[r²SCAN] CdMn3S3Se in P3m1: total magnetic moment per atom = 0.0 μB per atom
[HSE06] KNa9In2O8 in Pnma: calculated smallest direct gap = 3.29 eV, calculated SOC-corrected band gap = 3.29 eV
[LDA] Zr4Ti5As2 in Pbam: total magnetic moment per atom = 0.0 μB per atom
[r2SCAN+rVV10] (0001)-oriented SeTeW surface in P63mc: surface energy = 0.2 J m⁻²